Simulation summary

short-circuited TiN(111)/wz-Al0.67Sc0.33N(0001)/TiN(111) heterostructure with each electrode terminated by its Ti plane, 8 cation planes thick, ordered alloy with zigzag chains of the rarer cation, rock-salt TiN strained to fit the film, single domain, with 1/3 N added for each outermost cation at its top interface by LDA on r²SCAN+rVV10 geometries (remark: not checked against measurements; the electrode is strained by up to 5.6%; an interface reacted; carriers spilled into the film in r2SCAN+rVV10, so barriers and fields reflect a pinned band edge, not the interface) -> average electron barrier of the two contacts, poled up minus poled down 0.34 eV
a shorted capacitor of polar (Pca21) Hf0.5Zr0.5O2 (001) on Ti-ended TiN(111) and under W(110), 8 cation planes thick, ordered alloy, rock-salt TiN and bcc W strained to fit the film, abrupt single-domain model, polarization counted from cubic fluorite by RPBE on r²SCAN+rVV10 geometries (remark: not checked against measurements) -> average electron barrier of the two contacts, poled up minus poled down 0.53 eV, ΔE (Pup state minus P_down state) -0.87 J m⁻²